Calculated properties

(Be_Ca)_2 in wurtzite CaO, 16-f.u. cell, a single unstressed quasi-random cell / HSE06 on r2SCAN+rVV10 geometries (remark: not checked against measurements; the wurtzite cell's phonons weren't tested) / E − ERS 112.3 meV per formula unit